First-principles data

We ran r²SCAN on Hf as a dilute alloying solute in V3GaC (Cmcm, #63) and found that its V-site substitutional solution enthalpy of Hf is -0.01 eV, its ΔH_sol(Hf on V site) at saturation is 0.76 eV and its relaxation volume of Hf on the V site is 7.4 Å³.